## Y2C3N6 in C2/m, +2.4% biaxial strain in the (001) plane
DFT (r2SCAN) results
remark: doubtful
hole mass (harmonic mean over directions): 1.564 m_e

## ScBr3 in P63/m
hybrid DFT (HSE06) results
calculated band gap: 3.66 eV
experiment: ScBr3 (R-3): optical gap 3.5 eV (p to d band edge, approximate, optical absorption)

## NiPt3Si8 in Pm-3m, +2.4% biaxial strain in the (110) plane
LAK results
remark: doubtful
refractive index at 589 nm: 3.217
extinction coefficient at 589 nm: 1.575

## YAgSn in P63mc
WC results
density of states within about 0.2 eV of the Fermi level: 0.173 states/eV per atom